compound	space group	system	theory	remark	result
substitutional fluorine impurity (F_O) in low-density (5.24 g cm⁻³) amorphous InGaZnO4	-	site-averaged, Fermi level at the conduction band minimum (n-type limit), ½F2 and ½O2 references	HSE06	a learned potential made the glass; not checked against measurements	formation energy in charge state +1 -0.65 eV
the reaction cyclo[CH2CH2CH2CH2CH2CH2]* → cyclo[CH2CH2CH2CH2CH2CH]* + H* on Ni(111)	-	-	harmonic transition-state theory on rev-vdW-DF2	this method missed its lab check on barriers	log10 of the rate constant of the forward reaction in s⁻¹ at 200 °C 5.8; log10 of the rate constant of the forward reaction in s⁻¹ at 300 °C 7.0; log10 of the rate constant of the forward reaction in s⁻¹ at 400 °C 7.8; log10 of the reverse reaction rate per site in s⁻¹ at unit coverages and 300 °C 8.9; log10 of the reaction probability per incident gas molecule at 300 °C -3.1
gaseous SnO2	-	name: tin dioxide	ωB97M-V without VV10//ωB97X-D3(BJ)	-	molecular dipole moment 0.01 D
pristine molybdenum (110) substrate	-	F atom (bonded to 3 Mo of the surface; one of 3 alike) of the adsorbed product of the step WF4* → WF3* + F* (earlier: WF6 dissociates at its bond to F, then the fragment gives F to the face), surface concentration Γ = 0.89 nm⁻²	r2SCAN+rVV10	the product may have lower forms	shortest F–Mo bond length to the surface 2.12 Å; largest F(adsorbate)–Mo(surface) bond distance 2.30 Å; vertical distance above the highest heavy atom of the adsorbate-free surface 1.5 Å
gaseous IrH(SiH3)(hfac)(CO)	-	hfac: hexafluoroacetylacetonate	ωB97X-D3(BJ)	-	molecular dipole moment 0.36 D
the gas-phase reaction TiCp(OMe)3 + H2 → TiCpH(OMe)2 + MeOH	-	-	transition-state theory on ωB97M-V//PBE0-D3(BJ)	not checked against measurements	lg(k′/s⁻¹) at 200 °C and 100 Pa coreactant partial pressure, pseudo-first-order -13.0; lg(k′/s⁻¹) at 300 °C and 100 Pa coreactant partial pressure, pseudo-first-order -10.1; lg(k′/s⁻¹) at 400 °C and 100 Pa coreactant partial pressure, pseudo-first-order -8.1
monoclinic HfZrO4	Pc, no. 7	vacancy-F pair (Va_O–F_O), polar orthorhombic phase, Hf and Zr in alternate (001) planes, charge 0, spin 1/2, on the O site with 2 Hf and 1 Zr at a mean 2.11 Å and the O site with 2 Hf and 2 Zr at a mean 2.19 Å, about C1 symmetry, nucleus: Hf with 6 O at 2.07 to 2.38 Å, 3.27 Å from the atom with the most spin	r2SCAN on HSE06 geometries	-	spin density integrated over the atom's Voronoi cell 0.140 electrons
the reaction C2H5* → CH3CH* + H* on Al-terminated Al3Ti(110)	-	-	RPBE//rev-vdW-DF2	-	reaction barrier measured from the adsorbed reactant 1.39 eV
reaction Ru(Me-amd)(CO)* → Ru(CO)* + Me-amd* on Ru(0001)	-	Me-amd: N,N'-dimethylacetamidinate	rev-vdW-DF2	-	breaking Ru-N bond distance at the TS 3.60 Å; magnitude of the imaginary vibrational wavenumber at the saddle point, slab kept rigid 87 cm^-1; Q_ads^TS (Bader, net) -0.71 e; zero-point energy contribution to the forward activation barrier -0.02 eV
180° wall with an (010) wall plane in the polar o-phase (Pca2_1) of Hf0.750Ce0.250O2	-	continuous tetragonal order, polar layers lined up across the wall, single disorder realization, 216 sites	HSE06 on r2SCAN+rVV10 geometries	not checked against measurements; the walls aren't all flat	domain wall energy density 84 mJ/m²
Al[CH3CH(CH2)CH3]3Cl adsorbate on the Al-terminated RuAl(100) slab	-	-	r2SCAN+rVV10//rev-vdW-DF2	the same calculation in rev-vdW-DF2 missed its lab check	formation energy relative to Al(s), CH4(g), HCl(g) and H2(g) 5.11 eV
cubic TiC(110) surface	Fm-3m, no. 225	Ti atom 1.46 Å beneath the outermost atom of a slab with a stepped cut, thickness 15.3 Å, in-plane cell 4.33 Å × 6.12 Å	r²SCAN	-	q_Bader 1.73 e; nearest Ti–C separation 2.048 Å
dissociation of adsorbed CH2NH into adsorbed CHNH and H on Mo/Si-terminated tetragonal MoSi2(110)	-	-	harmonic transition-state theory on RPBE//rev-vdW-DF2	-	log10 of the rate constant of the forward reaction in s⁻¹ at 200 °C 7.4; log10 of the rate constant of the forward reaction in s⁻¹ at 300 °C 8.5; log10 of the rate constant of the forward reaction in s⁻¹ at 400 °C 9.2; log10 of the reverse reaction rate per site in s⁻¹ at unit coverages and 300 °C 6.9; log10 of the reaction probability per incident gas molecule at 300 °C -0.1
bare W(110)	-	Mo(CO)6 adsorbed on a full inhibitor layer of isopropanol (bound by iPrOH → C3H7O* + ½ H2; 4.0 per nm²), less one molecule per cell,, 1.48 nm² cell	r2SCAN+rVV10	it binds more strongly between the inhibitors	shortest O–W distance between the molecule and the surface (O in the molecule, W in the surface) 2.39 Å; height of the precursor Mo atom above the topmost heavy atom of the undisturbed layer 2.0 Å; Bader charge of the adsorbate -0.25 e
CH3CHNHCH3(a) → CH3CNHCH3(a) + H(a) on the Rh(111) facet	-	-	rev-vdW-DF2	this method missed its lab check	reaction barrier measured from the adsorbed reactant 0.47 eV
an O vacancy in amorphous In-Ga-Zn oxide (In:Ga:Zn = 1:4:1)	-	174-atom sample no. 6	HSE06 + transition-state theory with r2SCAN prefactors	a learned potential made the glass; not checked against measurements; the highest saddle's energy is only estimated	Arrhenius activation energy of the defect diffusivity (q = +2, 100–400 °C) 1.64 eV; log10 D0 (cm²/s), q = +2, 100–400 °C -1.5